Simulation summary

Q: What does HSEsol+SOC give for a (10-11) film of ZrGe2O6 (about 12 Å thick (on the ordered crystal's own axes), with Se for the outermost O)?
A: The conduction band minimum below the vacuum level is 3.40 eV.